{"formula": "tetragonal Zr2O3Te", "sg": "P4/nmm, no. 129", "xc": "r2SCAN+rVV10", "bulk modulus [GPa]": 83}
{"formula": "cubic VMnFeSi", "sg": "F-43m, no. 216", "xc": "PBE", "net magnetic moment [μB/atom]": 0.0}
{"formula": "trigonal Mn2SCl2", "sg": "P-3m1, no. 164", "xc": "r2SCAN+rVV10", "net magnetic moment [μB/atom]": 0.0}
{"formula": "trigonal NeTl2Ca3O4", "sg": "P-3m1, no. 164", "xc": "HSE06", "calculated band gap [eV]": 2.7}
{"formula": "tetragonal Ti4Nb3Sn", "sg": "P4/mmm, no. 123", "xc": "PBE", "volume [Å³/atom]": 18}
{"formula": "hexagonal Au7P10I", "sg": "P-62m, no. 189", "xc": "r2SCAN", "formation energy [eV/atom]": -0.2}
{"formula": "monoclinic Ag2VO4", "sg": "C2/m, no. 12", "xc": "r2SCAN+U", "volume [Å³/atom]": 13}
{"formula": "orthorhombic TeO3", "sg": "Cmcm, no. 63", "xc": "r2SCAN+rVV10", "bulk modulus [GPa]": 67}
{"formula": "tetragonal LiYCuZn", "sg": "P4/nmm, no. 129", "xc": "r2SCAN", "density [g/cm³]": 5.20, "cohesive energy [eV/atom]": 2.88, "states at Fermi level [per eV per atom]": 0.601}
{"formula": "hexagonal TaWGeC", "sg": "P6_3mc, no. 186", "xc": "r2SCAN", "net magnetic moment [μB/atom]": 0.0}
{"formula": "tetragonal Na2HgGeSe4", "sg": "I-4, no. 82", "xc": "r2SCAN+rVV10", "calculated band gap [eV]": 1.6}
{"formula": "rhombohedral AgYO2", "sg": "R-3m, no. 166", "xc": "PBE", "formation energy [eV/atom]": -2.3}